PBEsol+DMFT run on As3Fe2Pt2SbZr4 in #5, -3% biaxial strain in the (100) plane finished: largest screened d-shell local moment in the paramagnetic phase = 0.000 Bohr magnetons, largest instantaneous d-shell magnetic moment = 1.664 Bohr magnetons
PBEsol+DMFT run on Sc3TiSn2N2 in P3m1, +0.8% biaxial strain in the (0001) plane finished: largest screened d-shell local moment in the paramagnetic phase = 0.170 Bohr magnetons, largest instantaneous d-shell magnetic moment = 1.576 Bohr magnetons, quasiparticle mass enhancement factor m*/m_b = 1.103
PBEsol+DMFT run on Al4Co3Ni5 in #156 finished: largest screened d-shell local moment in the paramagnetic phase = 1.605 Bohr magnetons, largest instantaneous d-shell magnetic moment = 1.858 Bohr magnetons, quasiparticle mass enhancement factor m*/m_b = 3.275
PBEsol+DMFT run on CdCr2O6V in #146, +1% uniaxial strain along [11-20] finished: largest screened d-shell local moment in the paramagnetic phase = 2.912 Bohr magnetons, largest instantaneous d-shell magnetic moment = 3.056 Bohr magnetons
PBEsol+DMFT run on TlCdCrI6 in P312 finished: largest screened d-shell local moment in the paramagnetic phase = 3.340 Bohr magnetons, largest instantaneous d-shell magnetic moment = 3.527 Bohr magnetons
PBEsol+DMFT run on AgINi2O6 in #146 (remark: not the ground state) finished: largest screened d-shell local moment in the paramagnetic phase = 1.907 Bohr magnetons, largest instantaneous d-shell magnetic moment = 1.935 Bohr magnetons
PBEsol+DMFT run on Zr2Co2Cu in Immm finished: largest screened d-shell local moment in the paramagnetic phase = 0.179 Bohr magnetons, largest instantaneous d-shell magnetic moment = 1.434 Bohr magnetons, quasiparticle mass enhancement factor m*/m_b = 1.217
PBEsol+DMFT run on AlFeH6Na in #149, -0.75% biaxial strain in the (0001) plane finished: largest screened d-shell local moment in the paramagnetic phase = 0.000 Bohr magnetons, largest instantaneous d-shell magnetic moment = 1.294 Bohr magnetons